{"formula": "Mo-Ir compound MoIr3", "sg": "P63/mmc, #194", "xc": "HSE12s", "calculated band gap Eg [eV]": 0.0}